We ran LDA on Pd₂Ni₂GeSi₃ [Pm] (-1.5% biaxial strain in the (001) plane) and found that its density of states within about 0.2 eV of the Fermi level is 0.350 states/eV per atom. We ran r2SCAN on Mn2NiCuSb2 [R3m] and found that its density of states within about 0.2 eV of the Fermi level is 0.190 states/eV per atom, its spin polarisation near the Fermi level is 66.64 % and its largest spin moment on one atom is 4.141 μB. We ran revTPSS on SrCaHfAlO6 [F-43m] and found that its density of states within about 0.2 eV of the Fermi level is 0.434 states/eV per atom. When PdNiGeSi [Pm] (+1.6% uniaxial strain along [100]) is calculated with PBE, the density of states within about 0.2 eV of the Fermi level is 0.304 states/eV per atom. When TiTa [R3̄m] is calculated with PBEsol, the density of states within about 0.2 eV of the Fermi level is 1.508 states/eV per atom, the mean Fermi velocity is 4.151 10⁵ m/s and the energy relative to the P-6m2 structure is -5.16 meV/atom. We ran PBE on Mn₆AlGaC₂ [Fm3̄m] (remark: doubtful) and found that its density of states within about 0.2 eV of the Fermi level is 0.715 states/eV per atom. When Heusler AuCuZn₂ is calculated with PBE+SOC, the density of states within about 0.2 eV of the Fermi level is 0.235 states/eV per atom and the mean Fermi velocity is 13.45 10⁵ m/s. We ran r2SCAN on AgAl₃ [R3̄m] (remark: doubtful) and found that its density of states within about 0.2 eV of the Fermi level is 0.343 states/eV per atom.